Calculated properties

Q: What does r2SCAN, from the Fermi surface give for Ta2Co3Ge (space group P6_3/mmc)?
A: The average plasma frequency is 2.13 eV.

Task: estimate the r2SCAN, from the Fermi surface result for ScNiAl (space group P-62m).
Answer: average plasma frequency 4.35 eV

Q: What does r2SCAN, from the Fermi surface give for LuNi (space group Cmcm)?
A: The average plasma frequency is 4.70 eV.

Q: What does r2SCAN, from the Fermi surface give for LaRh2Al3 (space group P6/mmm)?
A: The average plasma frequency is 4.37 eV.

Task: estimate the r2SCAN, from the Fermi surface result for Ti2NiCu3Al2 (space group Pn-3m).
Answer: average plasma frequency 3.79 eV

Q: What does r2SCAN, from the Fermi surface give for Fe2Al3 (space group I4/mmm)?
A: The average plasma frequency is 2.97 eV.

Task: estimate the r2SCAN, from the Fermi surface result for HfNiCu2 (space group Pmmn).
Answer: average plasma frequency 4.07 eV

Q: What does r2SCAN, from the Fermi surface give for L10 MnIr?
A: The average plasma frequency is 5.13 eV.

Q: What does r2SCAN, from the Fermi surface give for Ni4Si (space group I4/m)?
A: The average plasma frequency is 4.49 eV.

Task: estimate the r2SCAN, from the Fermi surface result for HfNiAl (space group P-62m).
Answer: average plasma frequency 3.08 eV

Task: estimate the r2SCAN, from the Fermi surface result for WIr2 (space group Pnma).
Answer: average plasma frequency 2.85 eV

Q: What does r2SCAN, from the Fermi surface give for ScHf3Al8 (space group R3m)?
A: The average plasma frequency is 2.50 eV.